Si(111) covered by 1 ML Cl (one per top Si atom), etch step (*Si)2SiCl2 + F(g) → (*Si)SiCl2F + *Si• (F• breaking the Si-Si back bond; once the site has reacted with 1 Cl2), 1.15 nm² supercell | r2SCAN+rVV10 (remark: an adsorbed atom starts beneath the surface; includes the strain of a crowded layer; its electronic state is in doubt; other bonds change too) | r(Si–F) for the newly formed bond, product 1.59 Å
OZn (P63mc), substitutional Al on the Zn site at a pure-edge threading dislocation (b = a), Burgers vector 1/3⟨11-20⟩, line along [0001], glide plane (1-100), core structure: 8 ring, one defect per 10.4 Å of line | r²SCAN (remark: this method missed its lab check in Si) | segregation energy to the dislocation for charge state +1, sign chosen so that positive means attraction 0.38 eV
dissociation of adsorbed CH3C(CH2)CH2 into adsorbed CH2CCH2 and CH3 on Al/Cu-terminated η2-CuAl(001) (axis setting b < c < a) | RPBE//rev-vdW-DF2 | activation energy (Ea) relative to the adsorbed reactant state 1.92 eV
hydroxylated (1-102) surface of α-Al2O3, with terminal and bridging OH at 4.1 and 4.1 nm⁻² respectively, etch step *Al + *OH + HF(g) + HF(g) → *Al-F + HF(g) + H2O(g) (HF turning OH into H2O, with a second HF as the proton's relay), cell area 1.22 nm² | r2SCAN+rVV10 (remark: the saddle covers only a later part of the step; charges from the smooth valence density) | AIM atomic charge of the reacting Al at the TS geometry 2.51 e | AIM atomic charge of the reacting O at the TS geometry -1.39 e